Calculated properties

r2SCAN+SOC gives tetragonal ZrPd5Ga (#123) an average DOS within approximately ±0.2 eV of the Fermi level of 0.165 states/eV per atom.
r²SCAN predicts that rhombohedral Ni2AgAl4 (#160) (lattice fixed to that of Ni2CuAl4) has an average DOS within approximately ±0.2 eV of the Fermi level of 0.383 states/eV per atom.
LAK predicts that monoclinic TaNbSe5 (#6) has an average DOS within approximately ±0.2 eV of the Fermi level of 0.581 states/eV per atom.
rSCAN predicts that trigonal W2TiSi2C5 (#156) (remark: doubtful: the average over energy may be far from the value at the Fermi level itself, and can even change the other way) has an average DOS within approximately ±0.2 eV of the Fermi level of 0.461 states/eV per atom.
PBEsol gives orthorhombic Sn3GaN (#63) an average DOS within approximately ±0.2 eV of the Fermi level of 0.387 states/eV per atom.
PBEsol predicts that Cu3Sb (Pm-3m) has an average DOS within approximately ±0.2 eV of the Fermi level of 0.275 states/eV per atom and an avg. Fermi velocity v_F of 10.02 10⁵ m/s.
SCAN gives TaZn7 (Fm-3m) an average DOS within approximately ±0.2 eV of the Fermi level of 0.245 states/eV per atom.
SOGGA11 predicts that tetragonal MgZrZn (#129) ([100], [001] shear strain component = +1.5%) has an average DOS within approximately ±0.2 eV of the Fermi level of 0.613 states/eV per atom, a strain energy E_s of 0.724 meV per atom and a shearing stress (τ) of 0.735 GPa.
r2SCAN+rVV10+SOC predicts that ReCl6 (P-31m) has an average DOS within approximately ±0.2 eV of the Fermi level of 0.464 states/eV per atom, a largest local magnetic moment (spin contribution) of 0.861 μB and a maximum absolute m_orb over all atomic sites of 0.197 μB.
WC predicts that orthorhombic SrPd5Ge2 (#71) ((001) biaxial strain, ε = +3.6%) has an average DOS within approximately ±0.2 eV of the Fermi level of 0.442 states/eV per atom.
r²SCAN gives cubic Pt7Cu (#225) (pressure: 2.5 GPa) an average DOS within approximately ±0.2 eV of the Fermi level of 1.153 states/eV per atom.
HSE06 gives tetragonal Y3MnO (#127) an average DOS within approximately ±0.2 eV of the Fermi level of 0.454 states/eV per atom, an electron spin polarization in an energy window around E_F of -33.81 % and a largest local magnetic moment (spin contribution) of 4.704 μB.
OFR2 gives monoclinic Sr3Zn4Si2 (#12) an average DOS within approximately ±0.2 eV of the Fermi level of 0.470 states/eV per atom.
PBEsol gives orthorhombic Au3In2 (#70) (remark: doubtful: it relaxed to a cell whose proportions differ from the given one's by over 8%) an average DOS within approximately ±0.2 eV of the Fermi level of 0.292 states/eV per atom and a relative total energy (P-3m1 phase taken as zero) of 74.67 meV per atom.
HSEsol predicts that tetragonal La2Y2In2O (#139) (remark: doubtful: the average over energy may be far from the value at the Fermi level itself, and can even change the other way) has an average DOS within approximately ±0.2 eV of the Fermi level of 0.379 states/eV per atom.
r²SCAN gives trigonal Zr6Ge2N (#162) an average DOS within approximately ±0.2 eV of the Fermi level of 0.713 states/eV per atom, a Hill-averaged shear modulus G_H of 31.05 GPa, an E_VRH of 84.70 GPa, an elastic stiffness constant C11 of 180.6 GPa, an elastic stiffness constant C12 of 59.02 GPa and an elastic stiffness constant C13 of 66.53 GPa.
MS-B86bl gives Ta3Bi4 (I4/mmm) an average DOS within approximately ±0.2 eV of the Fermi level of 0.884 states/eV per atom.
r²SCAN gives Ta2Ir (I4/mmm) (+2% uniaxial strain along [001], other dimensions held) an average DOS within approximately ±0.2 eV of the Fermi level of 0.919 states/eV per atom, an avg. Fermi velocity v_F of 3.913 10⁵ m/s, a strain energy E_s of 7.878 meV per atom and a uniaxial stress (tension positive) of 7.545 GPa.
PBEsol gives orthorhombic AgCuAuSn (#47) an average DOS within approximately ±0.2 eV of the Fermi level of 0.298 states/eV per atom.
r²SCAN gives RuFe3Zn4 (P4/mmm) (on the lattice of RuFe3Al4) (remark: doubtful: it relaxed to a cell whose proportions differ from the given one's by over 8%) an average DOS within approximately ±0.2 eV of the Fermi level of 0.506 states/eV per atom, an electron spin polarization in an energy window around E_F of -48.86 % and a largest local magnetic moment (spin contribution) of 2.802 μB.
HISS+SOC gives orthorhombic ScZr2Au3Al3 (#38) (lattice fixed to that of ScZr2Cu3Al3) an average DOS within approximately ±0.2 eV of the Fermi level of 0.243 states/eV per atom.
PBEsol gives tetragonal YLuP (#129) an average DOS within approximately ±0.2 eV of the Fermi level of 0.671 states/eV per atom.
HISS predicts that MnRu2Co3 (C2/m) (on the lattice of MnFe2Co3) has an average DOS within approximately ±0.2 eV of the Fermi level of 0.275 states/eV per atom, an electron spin polarization in an energy window around E_F of -9.45 % and a largest local magnetic moment (spin contribution) of 3.535 μB.
PBEsol gives hexagonal AgGe (#191) (remark: doubtful) an average DOS within approximately ±0.2 eV of the Fermi level of 0.454 states/eV per atom.